DFT results

At the r2SCAN+U+rVV10 level, PbHgMn2Cl8 in P2/m, No. 10 shows an absolute local spin moment on Mn including SOC of 4.50 Bohr magnetons.
According to r²SCAN, Sc6Ge2Se3S in C2/m, No. 12 has a formation energy per atom of -1.63 eV per atom.
According to r²SCAN, Mg2ZnGa in P4/mmm, No. 123 has a Zn 3d PDOS at EF (states/eV/Zn atom) of 0.008, a Ga 4s PDOS at EF (states/eV/Ga atom) of 0.062 and a Ga 4p PDOS at EF (states/eV/Ga atom) of 0.58.
At the r²SCAN level, Li3Sc2PuSe6 in C2/m, No. 12 shows a NN Li–Se separation of 2.71 Å, a NN Sc–Se separation of 2.72 Å and a NN Pu–Se separation of 2.88 Å.
According to r²SCAN, Ti4Co5In in P4/mmm has a magnetic moment of 0.42 μB/atom.
At the r²SCAN level, Y3AlTiS7 in P63, No. 173 shows a m*h,∥c of 0.34 m_0.
According to r²SCAN, RbRhUS3 in Cmcm, No. 63 has a Rh 4d PDOS at EF (states/eV/Rh atom) of 0.61, a U 6d PDOS at EF (states/eV/U atom) of 0.071, a U 5f PDOS at EF (states/eV/U atom) of 1.02 and a S 3p PDOS at EF (states/eV/S atom) of 0.078.
According to r²SCAN, MgAu4Zn3 in P4/mmm, No. 123 has a plasma frequency of 8.63 eV, a root-mean-square Fermi velocity of 14.2 ×10⁵ m/s, a ρλ of 9.53 ×10⁻¹⁶ Ω m², a min. plasma freq. of 8.33 eV, a Drude plasma energy (maximum over directions) of 8.77 eV and a ρ0λ along the best axis of 9.22 ×10⁻¹⁶ Ω m².
According to r²SCAN, Y4Fe3B6 in C2/m, No. 12 has a stiffness coefficient c44 of 3.7 GPa, a stiffness coefficient c55 of 32.2 GPa, a stiffness coefficient c66 of 120 GPa, a stiffness coefficient c15 of -20.3 GPa, a stiffness coefficient c25 of 1.0 GPa and a stiffness coefficient c35 of 25.7 GPa.
According to r2SCAN+U+rVV10, KSrMnCl6 in C2/c, No. 15 has a mean Bader effective charge QB of K of 0.87 e, a mean Bader effective charge QB of Sr of 1.64 e, a mean Bader effective charge QB of Mn of 1.63 e and a mean Bader effective charge QB of Cl of -0.69 e.
According to r²SCAN, LaIr2AlB in Cmcm, No. 63 has a zz component of the La electric-field-gradient tensor in its principal axis system of -5.99 ×10²¹ V/m², a ηQ(La) of 0.36, a magnitude of the La quadrupole coupling constant of 29.9 MHz, a highest pure quadrupole resonance frequency of lanthanum of 6.31 MHz, a zz component of the Al electric-field-gradient tensor in its principal axis system of 2.24 ×10²¹ V/m² and a ηQ(Al) of 0.19.
According to HSE06, Sr3LaBi4Cu2O12 in P1, No. 1 has a calculated bandgap of 0.00 eV.
According to r²SCAN, Sc2Fe3Ga in R-3m, No. 166 has a formation energy per atom of -0.29 eV per atom.
According to r²SCAN, Y5CuAl4 in P4/mmm, No. 123 has an Y 4d PDOS at EF (states/eV/Y atom) of 0.82, a Cu 3d PDOS at EF (states/eV/Cu atom) of 0.30 and an Al 3p PDOS at EF (states/eV/Al atom) of 0.27.
According to r²SCAN, BaCa2MgRh in P4/mmm, No. 123 has a magnitude of the Ca quadrupole coupling constant of 4.60 MHz, a highest pure quadrupole resonance frequency of calcium of 0.986 MHz, a zz component of the Mg electric-field-gradient tensor in its principal axis system of -2.67 ×10²¹ V/m², a ηQ(Mg) of 0.00, a magnitude of the Mg quadrupole coupling constant of 12.9 MHz and a highest pure quadrupole resonance frequency of magnesium of 3.86 MHz.
At the r²SCAN level, MgAl4 in Immm, No. 71 shows a stiffness coefficient c44 of 43.4 GPa, a stiffness coefficient c55 of 24.3 GPa and a stiffness coefficient c66 of 41.2 GPa.
According to r2SCAN+U+rVV10, V3SeCl7 in Cm, No. 8 has a NN V–Cl separation of 2.37 Å and a NN V–Se separation of 2.46 Å.
At the r²SCAN level, Au9In4 in P-43m, No. 215 shows an Au 5d PDOS at EF (states/eV/Au atom) of 0.038, an In 5s PDOS at EF (states/eV/In atom) of 0.055 and an In 5p PDOS at EF (states/eV/In atom) of 0.17.
According to r2SCAN+U+rVV10 shifted to the HSE06 gap, MnGe3Cl8 in P1, No. 1 has an index of refraction at 589 nm for light polarized 18° from the c-axis of 2.07, an index of refraction at 589 nm along a principal axis tilted 50° from b of 2.09 and a refractive index at 589 nm for light polarized at 34° to a of 2.12.
According to r²SCAN, Na2C2O4 in P21/c, No. 14 has a mean Bader effective charge QB of Na of 0.90 e, a mean Bader effective charge QB of C of 1.74 e and a mean Bader effective charge QB of O of -1.32 e.
At the r²SCAN level, NiPd3Sn6 in P21/c, No. 14 shows a NN Ni–Sn separation of 2.50 Å and a NN Pd–Sn separation of 2.65 Å.
At the r²SCAN level, Ca3AgAu4 in P4/mmm, No. 123 shows a λ_dip (reflectance) of 700 nm and a reflectivity at the bottom of the spectral dip of 55 %.
According to r2SCAN+rVV10, Cs2BaU2Se7 in I4/mmm, No. 139 has a zz component of the Cs electric-field-gradient tensor in its principal axis system of 0.83 ×10²¹ V/m², a ηQ(Cs) of 0.00, a magnitude of the Cs quadrupole coupling constant of 0.069 MHz, a highest pure quadrupole resonance frequency of cesium of 0.015 MHz, a zz component of the Ba electric-field-gradient tensor in its principal axis system of -0.49 ×10²¹ V/m² and a ηQ(Ba) of 0.00.
At the r2SCAN+rVV10 level, C10H6Cu3N16O4 in P21/c, No. 14 shows a Bader volume averaged over Cu sites of 10.2 Å³, a Bader volume averaged over C sites of 8.1 Å³, a Bader volume averaged over O sites of 15.0 Å³, a Bader volume averaged over N sites of 13.4 Å³ and a Bader volume averaged over H sites of 5.3 Å³.